First-principles data

Calculations on Zr2AgLi3S6 (C2/m, monoclinic) with HSE06 yield a computed Eg^dir of 1.38 eV and a computed band-gap energy (incl. SOC) of 1.26 eV.
With HSE06, we obtain for CeBr2F (R3m, rhombohedral) a computed Eg^dir of 4.38 eV.
With r2SCAN+rVV10, we obtain for UAgTl2S4 (P2/m, monoclinic) a computed Eg^dir of 0.05 eV and a computed band-gap energy (incl. SOC) of 0.00 eV.
Calculations on LaSrNaH6 (P3, trigonal) with HSE06 yield a computed Eg^dir of 4.56 eV and a computed band-gap energy (incl. SOC) of 3.99 eV.
Calculations on DyGdLi2F8 (I-4, tetragonal) with HSE06 (remark: 4f levels left out) yield a computed Eg^dir of 10.12 eV.
Calculations on V4O5F7 (P1, triclinic) with HSE06 yield a computed Eg^dir of 2.77 eV.
With HSE06, we obtain for SrH2Br4 (I-42d) a computed Eg^dir of 5.39 eV and a computed band-gap energy (incl. SOC) of 5.32 eV.
With HSE06, we obtain for CrF3 (Pm-3m, cubic) a computed Eg^dir of 5.03 eV.
Calculations on Rb3LiPu2S6 (C2/m) with r2SCAN+rVV10 yield a computed Eg^dir of 0.63 eV and a computed band-gap energy (incl. SOC) of 0.49 eV.
With r2SCAN+rVV10, we obtain for PaY2Cs2S6 (C2/m, monoclinic) a computed Eg^dir of 0.67 eV and a computed band-gap energy (incl. SOC) of 0.51 eV.
Calculations on Cu3AsSe4 (Pmn2_1, orthorhombic) with HSE06 yield a computed Eg^dir of 0.15 eV, a computed band-gap energy (incl. SOC) of 0.08 eV and a computed SOC-corrected minimum direct gap of 0.08 eV. As measured, Cu3AsSe4 (I-42m) has a band gap of 0.88 eV (298 K).
Calculations on In4CdSb4S (R3m, rhombohedral) with HSE06 yield a computed Eg^dir of 0.29 eV and a computed band-gap energy (incl. SOC) of 0.00 eV.
Calculations on SrBa2B2S6 (C2/m, monoclinic) with HSE06 yield a computed Eg^dir of 3.12 eV and a computed band-gap energy (incl. SOC) of 3.09 eV.
With HSE06, we obtain for WEuBa2O6 (R-3, rhombohedral) a computed Eg^dir of 0.62 eV.
With HSE06, we obtain for TiPb4O6 (Cc, monoclinic) a computed Eg^dir of 3.37 eV, a computed band-gap energy (incl. SOC) of 3.06 eV and a computed SOC-corrected minimum direct gap of 3.12 eV.
With r2SCAN+rVV10, we obtain for NH4InBr3 (P-1, triclinic) a computed Eg^dir of 2.32 eV.